First-principles data

HSE06 predicts that GeSi7 [C2/m] (remark: doubtful) has a calculated widest gap near the Fermi level of 0.935 eV and a calculated gap between filled and empty levels of 0.935 eV.
EV93 gives a neutral zinc antisite on the magnesium site in ZnMgSiO₄ [Pmc2₁, no. 26] (28-atom cell) a calculated widest gap near the Fermi level of 3.615 eV and a calculated gap between filled and empty levels of 3.615 eV.
HSE06 gives a neutral oxygen self-interstitial in Hf₂WIrO₈ (hafnium tungsten iridium oxide) [Cmmm, no. 65] (24-atom cell) a calculated widest gap near the Fermi level of 2.218 eV, a calculated gap between filled and empty levels of 2.218 eV, a net spin moment of the cell of 0.000 μB and a largest spin moment on one atom of 0.000 μB.
PBEsol gives ordered Cd₀.₆Zn₀.₄Se₀.₂Te₀.₈ [R3m, no. 160] a calculated widest gap near the Fermi level of 0.459 eV and a calculated gap between filled and empty levels of 0.459 eV.
HSEsol predicts that a niobium-for-tantalum substitution in Ta₂BaAs₂O₁₁ [R-3m, no. 166] (25% Nb) has a calculated widest gap near the Fermi level of 4.021 eV and a calculated gap between filled and empty levels of 4.021 eV.
HSE06 predicts that a neutral Be vacancy in BeCu2I4 [I-42m] (35-atom cell) has a calculated widest gap near the Fermi level of 3.222 eV and a largest spin moment on one atom of 0.177 μB.
AM05 gives a neutral titanium self-interstitial in TiSi₇C₈ [Cm, no. 8] (64-atom cell) a calculated widest gap near the Fermi level of 1.283 eV and a calculated gap between filled and empty levels of 0.088 eV.
SCAN gives a germanium-for-silicon substitution in Ag₂MgSiSe₄ [I-42m, no. 121] (1 in 4) a calculated widest gap near the Fermi level of 0.922 eV and a calculated gap between filled and empty levels of 0.922 eV.
HSE06 gives Te substituting for P (next to 2 P) in HgP2 [P43212] (1 in 32) a calculated widest gap near the Fermi level of 1.216 eV and a calculated gap between filled and empty levels of 0.000 eV.
r2SCAN predicts that an arsenic-for-tellurium substitution in Cu₂MgGeTe₄ [I-42m, no. 121] (12.5% As) has a calculated widest gap near the Fermi level of 0.310 eV and a calculated gap between filled and empty levels of 0.000 eV.
RS-DDH gives a neutral missing silicon atom (site 1 of 2) in TiSi₃C₄ [Amm2, no. 38] (64-atom cell) a calculated widest gap near the Fermi level of 0.733 eV, a calculated gap between filled and empty levels of 0.708 eV, a net spin moment of the cell of 0.000 μB and a largest spin moment on one atom of 0.235 μB.
HSE06 predicts that Ba substituting for Lu (site 2 of 3) in La2YLu3O9 [P3m1] (1 in 9) has a calculated widest gap near the Fermi level of 4.902 eV, a calculated gap between filled and empty levels of 0.000 eV, a net spin moment of the cell of 1 μB and a largest spin moment on one atom of 0.188 μB.
PBEsol gives a tellurium-for-selenium substitution in PbMgSSe [P2/m, no. 10] (1 in 8) a calculated widest gap near the Fermi level of 0.591 eV and a calculated gap between filled and empty levels of 0.591 eV.
DD-RSH-CAM predicts that a neutral Mg-on-Zn antisite (site 1 of 2) in Mg3Zn4O7 [C2/m] (42-atom cell) has a calculated widest gap near the Fermi level of 5.865 eV and a calculated gap between filled and empty levels of 5.865 eV.
mTASK gives Na substituting for Ge in half-Heusler TiPtGe [F-43m] (1 in 8) (remark: doubtful: the moment doesn't fit the electron count, so bands are partly filled on this k-mesh) a calculated widest gap near the Fermi level of 0.443 eV and a calculated gap between filled and empty levels of 0.000 eV.
HISS predicts that a copper-for-germanium substitution in zinc metagermanate [Pnma, no. 62] (1 in 8) has a calculated widest gap near the Fermi level of 2.855 eV, a calculated gap between filled and empty levels of 1.776 eV, a net spin moment of the cell of 1 μB and a largest spin moment on one atom of 0.547 μB.